- Ga5P2NAs2 [Pm]: PET-OMat-S (machine-learned potential) Hill shear modulus 45.00 GPa, E$_{Hill}$ 112.2 GPa, max. Γ phonon freq. (computed cell) 527.3 cm-1, mixing energy relative to Ga$_{5}$P$_{3}$As$_{2}$ and Ga$_{5}$N$_{3}$As$_{2}$ in the R3m structure 42.11 meV/atom
- Sb$_{4}$Se$_{3}$Te$_{2}$S [Pm, No. 6]: PET-OMat-S+D3(BJ) (machine-learned potential) Hill shear modulus 18.17 GPa, E$_{Hill}$ 46.51 GPa, max. Γ phonon freq. (computed cell) 221.8 cm-1, mixing energy relative to Sb$_{4}$Se$_{3}$Te$_{3}$ and Sb$_{4}$Se$_{3}$S$_{3}$ in the P2/m structure 18.22 meV/atom, polycrystalline Poisson's ratio ν (Hill average) 0.280
- TiCo$_{2}$Al$_{2}$ [I4mm, No. 107]: MACE-MPA-0 (machine-learned potential) Hill shear modulus 67.42 GPa, E$_{Hill}$ 175.8 GPa, c$_{11}$ 233.7 GPa, c$_{12}$ 107.0 GPa, c$_{13}$ 121.4 GPa, c$_{33}$ 181.3 GPa
- NaBiAsBr [R3m]: SevenNet-0+D3(BJ) (machine-learned potential) Hill shear modulus 10.96 GPa, E$_{Hill}$ 29.17 GPa, c$_{11}$ 48.16 GPa, c$_{12}$ 20.91 GPa, c$_{13}$ 19.89 GPa, c$_{33}$ 41.13 GPa
- ordered Ge$_{1.5}$Si$_{1.5}$N$_{4}$ [Cc, No. 9]: SevenNet-0 (machine-learned potential) Hill shear modulus 98.45 GPa, E$_{Hill}$ 250.2 GPa
- MgZnGeO$_{4}$ [Imma, No. 74]: DFT (PBE) Hill shear modulus 79.92 GPa, E$_{Hill}$ 206.0 GPa, polycrystalline Poisson's ratio ν (Hill average) 0.289, polycrystalline longitudinal sound velocity 7.285 km/s, transverse elastic wave velocity in the polycrystal 3.970 km/s, Debye temperature derived from elastic moduli 600.4 K
- Co3IrGa12 [Amm2]: MACE-MPA-0 (machine-learned potential) Hill shear modulus 51.23 GPa, E$_{Hill}$ 131.6 GPa, max. Γ phonon freq. (computed cell) 285.8 cm-1, mixing energy relative to IrGa$_{3}$ and CoGa$_{3}$ in the P42/mnm structure 0.861 meV/atom, polycrystalline Poisson's ratio ν (Hill average) 0.285, polycrystalline longitudinal sound velocity 4.702 km/s
- Nb2CO [R-3m]: MACE-MPA-0 (machine-learned potential) Hill shear modulus 44.73 GPa, E$_{Hill}$ 124.6 GPa, c$_{11}$ 261.9 GPa, c$_{12}$ 138.4 GPa, c$_{13}$ 162.5 GPa, c$_{33}$ 311.0 GPa
- Fe$_{2}$CoAu [Pmmm, No. 47]: EAM (force field) (remark: doubtful: it relaxed to a cell whose proportions differ from the given one's by over 8%) Hill shear modulus 41.20 GPa, E$_{Hill}$ 113.0 GPa, polycrystalline Poisson's ratio ν (Hill average) 0.372, polycrystalline longitudinal sound velocity 4.118 km/s, transverse elastic wave velocity in the polycrystal 1.859 km/s, Debye temperature derived from elastic moduli 266.8 K
- Mg4Ge2SnSiN8 [P1]: PET-MAD-S 1.6 (machine-learned potential) Hill shear modulus 88.06 GPa, E$_{Hill}$ 221.5 GPa, max. Γ phonon freq. (computed cell) 825.4 cm-1, mixing energy relative to Mg$_{2}$GeSiN$_{4}$ and Mg$_{2}$GeSnN$_{4}$ in the Pc structure 18.95 meV/atom
- GeSi$_{5}$ [C2/m, No. 12]: GFN1-xTB (tight binding) Hill shear modulus 44.85 GPa, E$_{Hill}$ 114.2 GPa, polycrystalline Poisson's ratio ν (Hill average) 0.273, Vickers hardness (empirical model) 6.772 GPa, polycrystalline longitudinal sound velocity 7.368 km/s, transverse elastic wave velocity in the polycrystal 4.119 km/s
- zinc-blende Si$_{0.5}$Ge$_{0.5}$: Tersoff (force field) Hill shear modulus 56.95 GPa, E$_{Hill}$ 140.1 GPa, alloy formation energy referenced to the Fd$\bar{3}$m phases of silicon and germanium 8.959 meV/atom, polycrystalline Poisson's ratio ν (Hill average) 0.230, polycrystalline longitudinal sound velocity 6.424 km/s, transverse elastic wave velocity in the polycrystal 3.806 km/s
- InGa3As3Sb [Cm]: MACE-MPA-0 (machine-learned potential) Hill shear modulus 25.70 GPa, E$_{Hill}$ 66.24 GPa, polycrystalline Poisson's ratio ν (Hill average) 0.289, Vickers hardness (empirical model) 3.881 GPa, polycrystalline longitudinal sound velocity 4.072 km/s, transverse elastic wave velocity in the polycrystal 2.219 km/s
- SnSiGe$_{2}$O$_{8}$ [P2, No. 3]: DFT (PBEsol) Hill shear modulus 121.1 GPa, E$_{Hill}$ 310.3 GPa, max. Γ phonon freq. (computed cell) 802.4 cm-1, mixing energy relative to SnGe$_{3}$O$_{8}$ and SnSi$_{3}$O$_{8}$ in the P2 structure -7.018 meV/atom, polycrystalline Poisson's ratio ν (Hill average) 0.281, polycrystalline longitudinal sound velocity 8.063 km/s
- GeC$_{3}$ [P$\bar{4}$m2, No. 115]: GFN1-xTB (tight binding) Hill shear modulus 201.2 GPa, E$_{Hill}$ 490.6 GPa, c$_{11}$ 553.6 GPa, c$_{12}$ 100.7 GPa, c$_{13}$ 185.5 GPa, c$_{33}$ 583.6 GPa
- HfSnS$_{2}$Se$_{2}$ [Pm, No. 6]: DFT-LDA (remark: doubtful) Hill shear modulus 16.87 GPa, E$_{Hill}$ 43.67 GPa, polycrystalline Poisson's ratio ν (Hill average) 0.294
- vacancy-ordered double perovskite Cs$_{2}$PtI$_{6}$: DFT (PBEsol) Hill shear modulus 6.00 GPa, E$_{Hill}$ 15.22 GPa, c$_{11}$ 16.26 GPa, c$_{12}$ 8.32 GPa, c$_{44}$ 7.91 GPa, polycrystalline Poisson's ratio ν (Hill average) 0.269
- FeAl$_{2}$F$_{9}$ [P$\bar{3}$m1, No. 164]: SevenNet-0 (machine-learned potential) Hill shear modulus 57.11 GPa, E$_{Hill}$ 144.2 GPa, c$_{11}$ 171.4 GPa, c$_{12}$ 53.39 GPa, c$_{13}$ 76.52 GPa, c$_{33}$ 154.0 GPa
- chalcopyrite ZnGeAs$_{2}$: DFT (r2SCAN) Hill shear modulus 43.94 GPa, E$_{Hill}$ 109.0 GPa, c$_{11}$ 110.3 GPa, c$_{12}$ 49.18 GPa, c$_{13}$ 50.12 GPa, c$_{33}$ 109.5 GPa
- Ga$_{10}$P$_{8}$SbAs [Pm, No. 6]: GFN1-xTB (tight binding) Hill shear modulus 35.48 GPa, E$_{Hill}$ 90.31 GPa, max. Γ phonon freq. (computed cell) 342.3 cm-1, mixing energy relative to Ga$_{5}$P$_{4}$As and Ga$_{5}$P$_{4}$Sb in the R3m structure -2.220 meV/atom, polycrystalline Poisson's ratio ν (Hill average) 0.273, Vickers hardness (empirical model) 5.358 GPa
- Li9BiSb2 [Immm]: SevenNet-l3i5+D3(BJ) (machine-learned potential) Hill shear modulus 20.03 GPa, E$_{Hill}$ 51.87 GPa, max. Γ phonon freq. (computed cell) 383.9 cm-1, mixing energy relative to Li$_{3}$Bi and Li$_{3}$Sb in the Fm$\bar{3}$m structure 1.101 meV/atom, polycrystalline Poisson's ratio ν (Hill average) 0.295, polycrystalline longitudinal sound velocity 4.026 km/s
- ordered In$_{0.5}$Ga$_{0.5}$Sb [Cm, No. 8]: PET-OMAD-S (machine-learned potential) Hill shear modulus 22.01 GPa, E$_{Hill}$ 56.60 GPa, polycrystalline Poisson's ratio ν (Hill average) 0.286, Vickers hardness (empirical model) 3.323 GPa
- TaNb$_{2}$Si$_{6}$ [C222, No. 21]: PET-OMat-S (machine-learned potential) Hill shear modulus 126.2 GPa, E$_{Hill}$ 305.3 GPa, max. Γ phonon freq. (computed cell) 391.4 cm-1, mixing energy relative to TaSi$_{2}$ and NbSi$_{2}$ in the P6222 structure -2.439 meV/atom
- Cd$_{2}$ZnTe$_{3}$ [Pm, No. 6]: Stillinger-Weber (force field) Hill shear modulus 20.38 GPa, E$_{Hill}$ 53.31 GPa, max. Γ phonon freq. (computed cell) 260.2 cm-1, polycrystalline Poisson's ratio ν (Hill average) 0.308, polycrystalline longitudinal sound velocity 3.551 km/s, transverse elastic wave velocity in the polycrystal 1.871 km/s
- HgZnSnSeS$_{3}$ [P1, No. 1]: PET-OMAD-S (machine-learned potential) Hill shear modulus 17.29 GPa, E$_{Hill}$ 43.70 GPa, max. Γ phonon freq. (computed cell) 333.6 cm-1, mixing energy relative to HgZnSnS$_{4}$ and HgZnSnSe$_{4}$ in the I$\bar{4}$ structure 1.398 meV/atom, polycrystalline Poisson's ratio ν (Hill average) 0.264, polycrystalline longitudinal sound velocity 3.153 km/s
- ordered PtGe$_{0.5}$Si$_{0.5}$ [P2$_{1}$/m, No. 11]: PET-OMAD-S (machine-learned potential) Hill shear modulus 56.91 GPa, E$_{Hill}$ 153.7 GPa
- Mg2TiSiO6 [Cm]: MACE-MPA-0 (machine-learned potential) Hill shear modulus 56.03 GPa, E$_{Hill}$ 149.7 GPa, max. Γ phonon freq. (computed cell) 870.6 cm-1, mixing energy relative to MgSiO$_{3}$ and MgTiO$_{3}$ in the C2/m structure 23.36 meV/atom
- Ga5AlP2As4 [Pm]: GFN1-xTB (tight binding) Hill shear modulus 30.98 GPa, E$_{Hill}$ 79.25 GPa, polycrystalline Poisson's ratio ν (Hill average) 0.279, Vickers hardness (empirical model) 4.678 GPa
- Mg$_{2}$SiGeO$_{6}$ [Cm, No. 8]: SevenNet-l3i5 (machine-learned potential) Hill shear modulus 69.03 GPa, E$_{Hill}$ 172.3 GPa, max. Γ phonon freq. (computed cell) 967.1 cm-1, polycrystalline Poisson's ratio ν (Hill average) 0.248, polycrystalline longitudinal sound velocity 7.402 km/s, transverse elastic wave velocity in the polycrystal 4.285 km/s
- CrTaC$_{2}$ [R$\bar{3}$m, No. 166]: MACE-MPA-0 (machine-learned potential) Hill shear modulus 154.2 GPa, E$_{Hill}$ 390.8 GPa, c$_{11}$ 466.0 GPa, c$_{12}$ 163.2 GPa, c$_{13}$ 187.4 GPa, c$_{33}$ 515.8 GPa
- PdNi [Pmmn, No. 59]: EAM (force field) Hill shear modulus 43.74 GPa, E$_{Hill}$ 120.1 GPa, polycrystalline Poisson's ratio ν (Hill average) 0.373, polycrystalline longitudinal sound velocity 4.551 km/s, transverse elastic wave velocity in the polycrystal 2.048 km/s, Debye temperature derived from elastic moduli 291.4 K
- Hg$_{3}$ZnCdSeTe$_{4}$ [Cm, No. 8]: PET-OMat-S (machine-learned potential) Hill shear modulus 15.10 GPa, E$_{Hill}$ 39.78 GPa, max. Γ phonon freq. (computed cell) 167.4 cm-1, mixing energy relative to Hg$_{3}$Zn$_{2}$SeTe$_{4}$ and Hg$_{3}$Cd$_{2}$SeTe$_{4}$ in the Cm structure -2.612 meV/atom, polycrystalline Poisson's ratio ν (Hill average) 0.317, polycrystalline longitudinal sound velocity 2.901 km/s